crystal, space group, case, functional, remark, result
KCuZrSe3, Cmcm, V(K), DD-RSH-CAM, -, transition level ε(0/1-) measured from the VBM 0.00 eV; transition level ε(0/1-) measured down from the CBM 1.26 eV
3C-SiC, -, "Cl(C), in the growth that favours it most", r²SCAN with HSE06 band edges, further charges may be stable, formation energy at the VBM for charge state +3 1.20 eV; formation energy at the VBM for charge state +2 2.65 eV; formation energy at the VBM for charge state +1 4.45 eV; formation energy at the VBM for charge state 0 6.64 eV
MgO, -, Sc(Mg)–V(O), r2SCAN, -, complex binding energy (positive = bound) for (Sc(Mg)–V(O))[3+] from Sc(Mg)[1+] + V(O)[2+] -1.26 eV; complex binding energy (positive = bound) for (Sc(Mg)–V(O))[2+] from Sc(Mg)[1+] + V(O)[1+] -0.62 eV; complex binding energy (positive = bound) for (Sc(Mg)–V(O))[1+] from Sc(Mg)[1+] + V(O)[0] 0.01 eV; complex binding energy (positive = bound) for (Sc(Mg)–V(O))[0] from Sc(Mg)[0] + V(O)[0] 0.64 eV
Ba2TiS4, P21/m, interstitial S, DD-RSH-CAM, -, transition level ε(2+/0) measured from the VBM 0.75 eV; transition level ε(2+/0) measured down from the CBM 3.25 eV; transition level ε(0/2-) measured from the VBM 3.08 eV; transition level ε(0/2-) measured down from the CBM 0.92 eV
AgCuO2, C2/m, "V(Cu), in equilibrium with the phases into which the crystal would decompose", r²SCAN with HSE06 band edges, -, formation energy at the VBM for charge state +1 2.81 eV; formation energy at the VBM for charge state -1 3.63 eV; formation energy at the VBM for charge state -3 5.45 eV
IrCuZn2, P4/mmm, "(001) surface, ending in half a plane of Zn over IrCu", r2SCAN, -, mean tensile surface stress (τ11 + τ22)/2 1.0 N/m
orthorhombic BaF2, Pnma, -, r²SCAN with HSE06 band edges, only lower bounds, p-type pinning level above the valence band edge 0.29 eV; n-type doping limit below the CBM 0.72 eV
Bi3InMo2O12, C2/c, "Sn(Bi), site 4e at 0 0.16 0.25", HSE06, -, transition level ε(1+/0) measured from the VBM 1.83 eV; transition level ε(1+/0) measured down from the CBM 2.12 eV; transition level ε(0/1-) measured from the VBM 1.90 eV; transition level ε(0/1-) measured down from the CBM 2.05 eV